First-principles data

* crystalline ScTaN2/amorphous ZrO2 interface: r2SCAN with HSE06 band edges (remark: a learned potential made the glass; doubtful) Schottky barrier Φp 4.381 eV
* monolayer BiOBr on RhTe2: r2SCAN+rVV10 with HSE06 band edges (remark: this method failed a lab check: a barrier's change between two contacts, against spectra) Schottky barrier Φp 2.856 eV
* In3Hf/amorphous Al2O3 interface: r2SCAN with HSE06 band edges (remark: a learned potential made the glass; doubtful) Schottky barrier Φp 4.361 eV
* amorphous Zr0.7Sc0.3O1.13N0.48–GaN interface: r2SCAN with hybrid band edges (remark: a learned potential made the glass) valence-band offset (GaN minus Zr0.7Sc0.3O1.13N0.48) -0.176 eV